## SiGe$_{3}$H, 2D sheet, bromine replacing the outermost hydrogen
HSE06 hybrid DFT results
calculated E$_{g}$ (direct): 0.946 eV

## orthorhombic ordered SnS$_{1.5}$Se$_{0.5}$ in Ima2, tin-site antimony (SbSn) (next to 5 S and 1 Se), site fraction 1/8
DFT-LDA results
remark: doubtful: it includes the strain energy of another functional's geometry
substitution energy E$_{sub}$: 0.9 eV

## 2H-tantalum disulphide
DFT (PBE) results
DOS within ~0.2 eV of E$_{F}$: 0.747 states/eV per atom

## Ga2TeSe in P63mc, neutral Ga vacancy (next to 1 Ga and 3 Se), 72-atom cell, from the pure elements
PET-OMat-S (machine-learned potential) results
remark: doubtful: it includes the strain energy of another functional's geometry
formation enthalpy: 1.7 eV

## rhombohedral intermetallic Ca$_{3}$La$_{3}$Pb$_{2}$ in R$\bar{3}$m, neutral calcium antisite on the lanthanum site (CaLa), 32 atoms per supercell, pure elements as reference
DFT (PBEsol) results
formation enthalpy: 0.2 eV

## (11$\bar{2}$0) rhombohedral Ga$_{2}$NAs surface in R3m, 3.6 Å slab
PBE+D3(BJ) results
remark: doubtful: it includes the strain energy of another functional's geometry
E$_{surf}$: 0.5 J/m2

## wurtzite MgTe in P63mc, neutral Mg vacancy, 36-atom cell, Te-rich
SevenNet-l3i5 (machine-learned potential) results
formation enthalpy: 0.5 eV

## rhombohedral NaH$_{6}$TeO$_{6}$F in R3
HSE06 hybrid DFT results
calculated maximum bandgap in the neighbourhood of the Fermi energy: 5.523 eV
calculated energy of the lowest unoccupied state relative to the highest occupied state: 5.523 eV

## trigonal VRuCN in P3m1, vanadium-site tungsten ($\mathrm{W_{V}}$) (next to 6 N), site fraction 1/8
r2SCAN meta-GGA results
remark: doubtful: the average over energy may be far from the value at the Fermi level itself, and can even change the other way
DOS within ~0.4 eV of E$_{F}$: 0.567 states/eV per atom

## PbBr2 in Cmce, sheet, 1 layer
DFT-LDA results
energy of cleavage: 0.1 J/m2

## rock-salt PbSe in Fm-3m, (001) surface, 15.5 Å film
DFT (PBEsol) results
remark: doubtful: it includes the strain energy of another functional's geometry
E$_{surf}$: 0.3 J/m2

## monoclinic Al$_{2}$CS in Cm, neutral vacancy on the aluminum sublattice (VAl) (3-fold site), 32-atom supercell, -1.6% in-plane biaxial strain, (11$\bar{2}$0)-oriented in the ordered crystal's frame
DFT (PBEsol) results
remark: doubtful
cell spin magnetic moment: 1 μB